First-principles data

Calculations on F6 Mn1 Pd1 Tl2 in #123 with r2SCAN+U yield a density ρ of 7.31 g/cc and an E_compound − E_competing phases of 20 meV atom⁻¹. With r2SCAN+D4, we obtain for carbon tetrachloride-III an enthalpy of formation of -0.3 eV atom⁻¹. With r2SCAN+rVV10, we obtain for Ag2 Cl6 Pd1 in #162 an enthalpy of formation of -0.7 eV atom⁻¹. Calculations on ordered Mg0.5Hg0.5O in #194 with DFT (PBEsol) yield a density ρ of 8.03 g/cc. Calculations on GaZr4Se4S4 in F-43m with DFT (PBE) yield a volume of 24 Å³/atom. With DFT (PBE), we obtain for Ga1 V7 in #200 a density ρ of 6.50 g/cc, an E_compound − E_competing phases of -17 meV atom⁻¹, an atomisation energy per atom of 5.14 eV atom⁻¹ and a density of states at the Fermi level of 1.03 per eV per atom. With r2SCAN+rVV10, we obtain for Cs1 Hf2 Lu1 O6 in #63 an enthalpy of formation of -3.5 eV atom⁻¹. With r2SCAN+rVV10, we obtain for Al2 Ba1 Pd1 Sn1 in #129 an enthalpy of formation of -0.5 eV atom⁻¹. Calculations on Li5BO4 in Pmmn with DFT (PBE) yield a density ρ of 2.22 g/cc, an E_compound − E_competing phases of 50 meV atom⁻¹ and an atomisation energy per atom of 4.76 eV atom⁻¹. With HSE06 hybrid DFT, we obtain for Al1 Ba2 Se5 Y1 in #11 a theoretical direct band gap of 2.15 eV. With r2SCAN meta-GGA, we obtain for K2 Pt1 in #194 a net spin moment of 0.0 μ_B/atom. With r2SCAN meta-GGA, we obtain for Nb3 Sb1 in #223 an enthalpy of formation of -0.4 eV atom⁻¹. With DFT (PBE), we obtain for Ca1 Cu2 in #74 a net spin moment of 0.0 μ_B/atom. Calculations on As2 Ca2 Gd1 in #166 with r2SCAN meta-GGA yield a volume of 32 Å³/atom. With DFT (PBE), we obtain for VIr2Zn in Fm-3m a density ρ of 14.90 g/cc, an E_compound − E_competing phases of 101 meV atom⁻¹, an atomisation energy per atom of 5.61 eV atom⁻¹ and a density of states at the Fermi level of 1.31 per eV per atom. Calculations on Ti7In in P-6m2 with r2SCAN meta-GGA yield a net spin moment of 0.0 μ_B/atom. Calculations on lanthanum tungsten nitride in #33 with r2SCAN meta-GGA yield a volume of 13 Å³/atom. Calculations on Ac1 Er6 Ir2 Po2 in #44 with r2SCAN meta-GGA yield a density ρ of 10.91 g/cc, an E_compound − E_competing phases of 50 meV atom⁻¹ and a density of states at the Fermi level of 0.80 per eV per atom. Calculations on Fe5 Ge9 Mg2 Mn4 in #35 with r2SCAN meta-GGA yield a largest atomic magnetic moment of 2.84 μB, a magnetization of 0.24 T, a spin polarization ratio at the Fermi energy (absolute value) of 33 % and an energetic preference for ferromagnetism over the lowest-lying alternative ordering of -26 meV per magnetic atom. With r2SCAN+D4, we obtain for ordered NbBr2.5Cl1.5 in #9 (NM calculation) a volume of 27 Å³/atom. With HSE06 hybrid DFT, we obtain for Br2 Cl4 O1 Se1 in #1 a theoretical direct band gap of 3.36 eV. With r2SCAN+D4, we obtain for I1 N1 O3 in #4 a net spin moment of 0.0 μ_B/atom. With r2SCAN+U, we obtain for Al1 Cr1 O6 Y2 in #14 an enthalpy of formation of -3.5 eV atom⁻¹. Calculations on mawsonite (Cu6Fe2SnS8) with r2SCAN meta-GGA yield a net spin moment of 0.0 μ_B/atom. With r2SCAN+rVV10, we obtain for CaMn2Bi2 in P-3m1 a density ρ of 6.82 g/cc, an E_compound − E_competing phases of 8 meV atom⁻¹ and an atomisation energy per atom of 3.25 eV atom⁻¹. Calculations on Ba2 Ni1 O6 Os1 in #186 with r2SCAN meta-GGA yield a density ρ of 7.58 g/cc, an atomisation energy per atom of 5.45 eV atom⁻¹ and a density of states at the Fermi level of 0.397 per eV per atom. With HSE06 hybrid DFT, we obtain for gallium triiodide in #148 a theoretical direct band gap of 2.16 eV. Calculations on H4 N2 V5 in #139 with DFT (PBE) yield a density ρ of 5.50 g/cc, an E_compound − E_competing phases of 62 meV atom⁻¹, an atomisation energy per atom of 4.76 eV atom⁻¹ and a density of states at the Fermi level of 0.65 per eV per atom. Calculations on I1 Os1 Th1 in #194 with r2SCAN+rVV10 (remark: the magnetic order is undecided) yield a net spin moment of 0.2 μ_B/atom. Calculations on Li7 Sn1 in #166 with DFT (PBE) yield a density ρ of 1.87 g/cc, an atomisation energy per atom of 2.02 eV atom⁻¹ and a density of states at the Fermi level of 0.27 per eV per atom. Calculations on Cu1 Pb1 S3 Sc1 in #63 with HSE06 hybrid DFT yield a theoretical direct band gap of 2.36 eV. With r2SCAN meta-GGA, we obtain for GaCrSe3 in Pnma a density ρ of 4.93 g/cc, an E_compound − E_competing phases of -26 meV atom⁻¹ and an atomisation energy per atom of 3.58 eV atom⁻¹.